We ran DFT-r2SCAN on rhombohedral GaZnAsS (#160) (+2.25% isotropic strain within the (0001) plane) and found that its volume is 22.0 Å³ per atom.